Simulation summary

With DFT-r2SCAN, we obtain for hexagonal Al(IO3)3 (aluminium iodate) (P6_3) a rms displacement along one axis at 0 K (Al) of 0.046 Å, a rms displacement along one axis at 0 K (I) of 0.035 Å and a rms displacement along one axis at 0 K (O) of 0.062 Å.
Calculations on K2NiVS4 (Fddd) with r2SCAN+rVV10 yield a rms displacement at 298 K (V, a) of 0.085 Å, a rms displacement at 298 K (V, b) of 0.111 Å, a rms displacement at 298 K (V, c) of 0.118 Å, a rms displacement at 298 K (S, a) of 0.112 Å, a rms displacement at 298 K (S, b) of 0.141 Å and a rms displacement at 298 K (S, c) of 0.139 Å.